First-principles data

## Li2AgF3 [P-3m1, trigonal], at 4.5 GPa
EV93 results
E_onset (α = 10 μm⁻¹): 4.232 eV
optical reflectivity at a wavelength of 589 nm: 7.325 %
real refractive index (589 nm): 1.742
extinction coefficient κ (λ = 589 nm): 0.000
real refractive index (193 nm): 1.587
extinction coefficient κ (λ = 193 nm): 0.714